{"compound": "ZnGaGeN3", "space_group": "C222", "method": "r2SCAN", "volume [Å³/atom]": 11.3}
{"compound": "Na9Li3Fe6(PO4)8", "space_group": "R3", "method": "HSE06, on the structure from r2SCAN+U", "high-frequency dielectric constant": 2.50}
{"compound": "Be2Si9S20", "space_group": "I-42m", "system": "temperature: 300", "method": "Boltzmann equation in r2SCAN", "BTE-calculated mean phonon thermal conductivity κph at 300 K using the r²SCAN functional [W/mK]": 3.84, "r2SCAN average phonon linewidth-to-frequency ratio at 300 K [%]": 1.5, "off-diagonal share of the lattice thermal conductivity at 300 K from r2SCAN Boltzmann transport [%]": 13.42}
{"compound": "Si13As9", "space_group": "C2/m", "method": "HSE06", "calculated minimum direct band gap [eV]": 1.63}
{"compound": "CsCu2Se2", "space_group": "I4/mmm", "method": "r2SCAN", "polarization-dependent reflectance difference (555 nm) [points]": 10}
{"compound": "Hf2ZrN4", "space_group": "Cmcm", "method": "phonons at Γ and the response to a field (r2SCAN)", "zero-frequency dielectric constant ε(0) given to AMSET": 59.2, "effective phonon energy for polar optical scattering [meV]": 60}
{"compound": "Mo3Fe2CuN", "space_group": "Fd-3m", "method": "r2SCAN", "remark": "the magnetic order is undecided", "net magnetization [μB/atom]": 0.86}
{"compound": "Cs2RbCa2VMo2O12", "space_group": "C2/c", "method": "r2SCAN", "volume [Å³/atom]": 19.5}